Computed values

r2SCAN+rVV10 run on short-circuited thin-film capacitor of (001)-oriented P4mm BaTiO3 contacted by the SrO planes of two SrRuO3(001) electrodes, 17 cation planes thick, ending in TiO2, at -2% biaxial strain, cubic perovskite SrRuO3 strained to fit the film, abrupt single-domain model (remark: not checked against measurements) finished: out-of-plane strain in the film's middle (relative to the bulk at the same in-plane lattice) = -1.2 %, mean out-of-plane polar cation-anion offset in the bulk = 0.20 Å